First-principles data

Calculations on W3Ta4BH (Amm2) with r²SCAN yield a mass per unit volume of 16.39 g/cc, an E_coh of 7.26 eV/atom and a density of states at the Fermi level of 0.63 per eV per atom.